| formula | symmetry | system | method | theoretical smallest direct gap [eV] |
|---|---|---|---|---|
| trigonal MgPbZnSe3 | P3m1 | in the MgHgZnSe3 lattice | HSE06 | 1.843 |
| RbO2Cl | Cmcm | +3.6% shear strain between [001] and [100] | PBEsol | 2.891 |
| tetragonal FrRbK2OI2 | I4mm | - | DSH | 4.267 |
| tetragonal Ba4Hf3O10 | I4/mmm | under 2 GPa | HSE06 | 5.305 |